Calculated properties

1. Fe₁₀Co₁₂AlIn [C2/m, No. 12]: r²SCAN density 8.286 g/cm^3, mean NN distance 2.425 Å, lattice parameter along the a axis 7.015 Å, lattice parameter b 12.15 Å, lattice parameter c 7.026 Å, conventional unit cell angle β 109.6 degrees
2. Co7CuAg2 [Amm2]: r²SCAN density 9.150 g/cm^3, mean NN distance 2.459 Å, lattice parameter along the a axis 4.021 Å, lattice parameter b 2.627 Å, lattice parameter c 23.77 Å, mean Ag–neighbor distance (10 nearest neighbors) 2.738 Å
3. Ga₂Al₂S₂TeSe₃ [P1, No. 1]: r²SCAN density 4.054 g/cm^3, mean NN distance 2.313 Å, lattice parameter along the a axis 6.656 Å, lattice parameter b 6.791 Å, lattice parameter c 6.802 Å, mean Se–neighbor distance (3 nearest neighbors) 2.454 Å
4. Sr₄Ir₃PtSi₄ [I4̄2m, No. 121]: r²SCAN density 6.922 g/cm^3, mean NN distance 2.661 Å, lattice parameter along the a axis 5.757 Å, lattice parameter c 17.87 Å, mean Ir–neighbor distance (4 nearest neighbors) 2.396 Å, mean Pt–neighbor distance (4 nearest neighbors) 2.448 Å
5. Ta₅WSn₂ [P4̄m2, No. 115]: r²SCAN density 15.10 g/cm^3, mean NN distance 2.706 Å, lattice parameter along the a axis 5.262 Å, lattice parameter c 5.266 Å, mean W–neighbor distance (14 nearest neighbors) 3.057 Å, mean Ta–neighbor distance (14 nearest neighbors) 3.058 Å
6. Y₄Au₄Si₃Ge [Cm, No. 8]: r²SCAN density 8.697 g/cm^3, mean NN distance 2.670 Å, lattice parameter along the a axis 17.18 Å, lattice parameter b 4.304 Å, lattice parameter c 7.450 Å, conventional unit cell angle β 115.7 degrees
7. Ti6V6CrCu2 [Fmmm]: r²SCAN density 5.987 g/cm^3, mean NN distance 2.575 Å, lattice parameter along the a axis 4.330 Å, lattice parameter b 12.99 Å, lattice parameter c 15.23 Å, mean Cu–neighbor distance (8 nearest neighbors) 2.659 Å
8. Cu₄Cd₂Si₂Te₅S₃ [P1, No. 1]: HSE density 5.327 g/cm^3, mean NN distance 2.377 Å, lattice parameter along the a axis 6.809 Å, lattice parameter b 7.056 Å, lattice parameter c 8.237 Å, mean S–neighbor distance (4 nearest neighbors) 2.382 Å